DFT results

## monoclinic ZrTaSi2 [No. 11]
PET-MAD-S 1.6 (machine-learned potential) results
formation energy: -0.73 eV per atom